Calculated properties

[r²SCAN+rVV10] (101)-oriented alpha-cristobalite SiO2 with a silanol number of 4.9 OH/nm2 (all single silanols), reaction Ge-O-H* + AlMe3 → Ge-O-AlMe2* + CH4 (next cycle's ligand exchange; following O-H* + GeCl4 → O-GeCl3* + HCl and then O-GeCl3* + H2O → O-GeCl2(OH)* + HCl and then O-GeCl2(OH)* + H2O → O-GeCl(OH)2* + HCl and then O-GeCl(OH)2* + H2O → O-Ge(OH)3* + HCl; the grafted Ge is bonded to one O of the surface), simulation cell of area 1.63 nm²: highest occupied level of the slab (after the step, with any gaseous product gone, relative to vacuum) = -7.02 eV, lowest unoccupied level of the slab (after the step, with any gaseous product gone, relative to vacuum) = -1.63 eV, change in the cell's outward dipole (after the step, with any gaseous product gone, from the surface before the step) = 0.05 e Å
[r²SCAN] Zn2SnO4 (zinc tin oxide) [P4_122], Zr_{Zn} center, Wyckoff 4a site, 6-fold coordinated by O, mean neighbour distance 2.13 Å: Bader charge of the Zr atom (defect charge +2) = 2.65 e
[r²SCAN] amorphous Ga-Zn-O with Ga:Zn = 1:2, 16 O atoms (those within 4 Å of the defect) at an O vacancy holding one H (charge +1; as H on metal; the missing O was bonded to 1 Ga and 3 Zn; nearest metals Ga at 1.8 Å, Zn at 2.3 Å, Zn at 2.4 Å, Zn at 2.5 Å and Zn at 3.6 Å) (remark: not checked against measurements; a learned potential made the glass; without the cell's charged background, about 0.2 eV higher per unit of positive charge): mean initial-state O 1s binding-energy shift (relative to the same atoms without the defect) = -0.06 eV
[rev-vdW-DF2//r²SCAN+rVV10] bare GaN(10-10), reaction AlMe3 → AlMe2* + Me* (dissociative adsorption), simulation cell of area 0.99 nm² (remark: not checked against measurements): adsorption energy before reaction (negative if bound) = -1.83 eV, reaction energy (from the separated reactants to the product) = -2.62 eV, reaction energy (from the separated reactants to the product, at the best site found) = -2.90 eV
[LAK with a full core hole on r²SCAN geometries] In-Ga-Zn oxide (amorphous, 10:1:1 metal atomic ratio), O atom (of those within 4 Å) whose 1s level changes most at an O vacancy (charge 0) (remark: such values missed their lab check; a learned potential made the glass; some sites may ionize in a larger cell; some sites aren't minima in HSE06; some sites include a lasting rearrangement of the glass): scatter (1σ) of the shift of the centroid of the O K-edge absorption (over 26 sites) = 0.24 eV, shift of the centroid of the O K-edge absorption (relative to the same atom without the defect, mean over the 4 sites where it's bonded to 2 In and 1 Ga) = 0.04 eV, shift of the centroid of the O K-edge absorption (relative to the same atom without the defect, mean over the 6 sites where it's bonded to 3 In) = -0.10 eV, shift of the centroid of the O K-edge absorption (relative to the same atom without the defect, mean over the 8 sites where it's bonded to 4 In) = -0.17 eV
[HSE06 on r²SCAN geometries] ZnSe (F-43m) with N on 3.12% of the Se sites (6.9×10²⁰ cm⁻³), periodic array of neutral dopants, at the undoped r2SCAN lattice, no spin-orbit coupling (remark: this method missed its lab check): rise of the absorption edge (undoped host with as many holes in rigid bands) = 0.279 eV, optical effective mass (undoped host with as many holes in rigid bands) = 0.672 m_e, unscreened plasma energy (undoped host with as many holes in rigid bands) = 1.19 eV
[r²SCAN] Cu [Fm-3m], Ag-S pair (Ag on Cu's site and S on Cu's site), 108-site supercell, 3.59 Å apart, on lattice sites 3.57 Å apart, sharing 4 host neighbours: change in the relaxation volume on pairing = -0.2 Å³, largest displacement of a host atom = 0.08 Å, Bader charge of Ag = -0.18 e, shortest Ag-Cu distance = 2.58 Å, displacement of Ag off the lattice site = 0.02 Å, Bader charge of S = -0.76 e
[DD-PBE0 on HSE06 geometries] monoclinic HfO2 [P2_1/c], nearest-neighbor Sn_{Hf}–Cu_{i} pair, charge +2, spin 1/2, about C1 symmetry, nucleus: Hf with 7 O at 2.04 to 2.23 Å and 1 Cu at 2.56 Å, 2.56 Å from the atom with the most spin (remark: hardly checked against measurements for such a metal; the isotropic part lacks core polarization): isotropic ¹⁷⁷Hf hyperfine coupling a = -5.38 MHz, axial ¹⁷⁷Hf hyperfine coupling b (A∥ = a + 2b) = -0.31 MHz
[HISS] zinc-blende CdTe [F-43m], Re on Cd's site, net spin 4 μB at charge +1 and 5 μB at charge 0, in a metastable form at charge +1 (remark: such values missed their lab check): emission width at 0 K (electron capture at charge +1) = 0.14 eV, emission width at 0 K (hole capture at charge 0) = 0.11 eV
[optB88-vdW//rev-vdW-DF2] the reaction Ni(CH2CHCH2)(Cp)* + O* → Ni(Cp)* + CH2CHCH2O* on Ni(111) (remark: the same calculation in rev-vdW-DF2 missed its lab check; the path may rise further; only an estimate, as no saddle converged): activation barrier from the separately adsorbed reactants = 0.40 eV
[PBE0-D3(BJ)//ωB97X-D3(BJ)] the gas-phase ion-pair formation e⁻ + Y(NH2)(OiPr)2 → Y(NH2)(OiPr)⁺ + OiPr⁻ + e⁻ (remark: not checked against measurements): thermochemical threshold energy at 0 K = 8.42 eV
[r²SCAN] PtAl2 [Fm-3m], Pd on Al's site, rich limits set by the pure elements or spontaneous vacancies, ignoring other compounds (remark: not checked against measurements): solution energy (Pt-rich, Pd from bulk Pd) = -0.38 eV, solution energy (Al-rich, Pd from bulk Pd) = 1.07 eV
[HISS] O vacancy in the interfacial region of orthorhombic Hf0.5Zr0.5O2(100) on amorphous Al2O3, 0.8 Å into the orthorhombic Hf0.5Zr0.5O2 from interface 1, total charge 0, reaction: the O vacancy + H2 → 2 H on its cations (remark: one path at one site in one model; the bonds that change differ from those named; the start was held apart, and is no minimum; a carrier stays in the bands, so the reacting atoms have another charge; not checked against measurements): forward barrier = 0.52 eV, reaction energy (final less initial state) = -0.18 eV
[r²SCAN+rVV10] NF3 adsorbed on bare hexagonal La2O3(0001), coverage 0.83 per nm², intact (remark: at best metastable, as a reacted form is lower in r2SCAN+rVV10): net Bader charge on the adsorbate = -0.02 e, vacuum level shift on adsorption = -0.01 eV
[HSE] ZnSe (zinc selenide), Pb_{Zn} center, spin magnetic moments of 0 and 1 μB in charge states +2 and +1, respectively (remark: from an extrapolated curve; such barriers missed their lab check, and real ones can be far lower): classical capture barrier from the configuration-coordinate curves (electron capture at charge +2) = 1.28 eV
[rev-vdW-DF2 on r²SCAN+rVV10 geometries] amorphous GeO2, one N2 molecule, at one cell's lowest site, centred 2.89 Å from the nearest atom of the undisturbed glass, closest contact N to O 2.94 Å (remark: not checked against measurements; a learned potential made the glass): solution energy (from the free gas, negative if bound) = -0.19 eV